Calculated properties

Formula; Case; Theory; Remark; Energy relative to the polar form [meV per 10-atom cell]
AgLaP2Se6 monolayer, CuInP2S6 structure type; without the polar distortion, lattice held at that of the polar form; r2SCAN; not checked against measurements; 94
CuInP2Se6 monolayer, CuInP2S6 structure type; at +4% biaxial strain, in a form with the mobile ion in the middle plane, moved towards the phosphorus, on the polar form's lattice; LDA; not checked against measurements; 114.55
a CuInP2S6-type monolayer of CuSbP2Se6; in a form with the mobile ion in the middle plane, moved towards the phosphorus, on the polar form's lattice; r2SCAN; not checked against measurements; 128.46
CuGaP2S6 monolayer, CuInP2S6 structure type; zero-polarization structure, full cell relaxation; LDA; not checked against measurements; 142.01
CuLaP2Se6 monolayer, CuInP2S6 structure type; without the polar distortion, lattice held at that of the polar form; r²SCAN+rVV10; not checked against measurements; 140.41
a CuInP2S6-type monolayer of CuBiP2S6; in a form that is antipolar, with alternate rows of cells reversed, on the polar form's lattice; r2SCAN; not checked against measurements; -4.2
AgBiP2S6 monolayer, CuInP2S6 structure type; without the polar distortion, lattice held at that of the polar form; r2SCAN; "not checked against measurements; it has no polar well"; -0.02
CuAlP2Se6 monolayer, CuInP2S6 structure type; in a form with the mobile ion in the middle plane, moved towards the other metal, on the polar form's lattice; r²SCAN+rVV10; not checked against measurements; 59.07